According to r2SCAN+SOC, ZrTiV2Mo4N8 [C2/m] (remark: doubtful: it includes the strain energy of another functional's geometry) has an alloy formation enthalpy from the P2/m parent compounds ZrVMo<sub>2</sub>N<sub>4</sub> and TiVMo<sub>2</sub>N<sub>4</sub> of 6.258 meV atom⁻¹.
At the r2SCAN meta-GGA level, Pt substituting for Au in LaAuAs [P63/mmc] (1 in 8) shows a DOS within ~0.4 eV of E<sub>F</sub> of 0.610 states/eV per atom.
At the MACE-MPA-0 (machine-learned potential) level, a neutral N vacancy (next to 6 Sc) in YSc4InN6 [P-3m1] (36-atom cell, from the pure elements) shows a formation enthalpy of 3.3 eV.
According to PBEsol+SOC, lanthanum incorporated on the vanadium sublattice (La<sub>V</sub>) in L12 VPd<sub>3</sub> (1-in-8 replacement) (remark: doubtful) has a net magnetic moment of the simulation cell (spin only) of 8.482 μ_B.
At the r2SCAN meta-GGA level, manganese incorporated on the magnesium sublattice (Mn<sub>Mg</sub>) in Ca<sub>2</sub>MgNi<sub>4</sub>Sb<sub>3</sub> [P-4m2] (1-in-4 replacement) shows a DOS within ~0.4 eV of E<sub>F</sub> of 0.537 states/eV per atom, a degree of spin polarisation around E<sub>F</sub> of -0.03 %, a net magnetic moment of the simulation cell (spin only) of 3.992 μ_B and a maximum local spin moment of 3.821 μ_B.
At the DFT-LDA level, Cs<sub>3</sub>Ag<sub>3</sub>As<sub>2</sub> [R-3m] shows a ΔH<sub>f</sub> of -0.4 eV atom⁻¹.
At the DFT (PBEsol) level, gallium incorporated on the indium sublattice (Ga<sub>In</sub>) (site 4 of 6) in In<sub>6</sub>NP<sub>3</sub>As<sub>2</sub> [Cm] (x_Ga = 5.56%) shows a lattice parameter a of 15.19 angstrom, a unit cell dimension b of 4.060 angstrom, a lattice parameter c of 9.725 angstrom, an average distance from the dopant site to its 4 nearest neighbors of 2.289 angstrom and a change in average atomic volume of -1.248 %.
According to r2SCAN meta-GGA, gallium incorporated on the zinc sublattice (Ga<sub>Zn</sub>) in Sr<sub>4</sub>Zn<sub>2</sub>AlSi<sub>5</sub> [P-6m2] (1-in-6 replacement) (remark: doubtful: the cells may differ in a second way, such as a distortion that only some of them made, so their differences needn't come from the stated change) has a DOS within ~0.4 eV of E<sub>F</sub> of 0.343 states/eV per atom.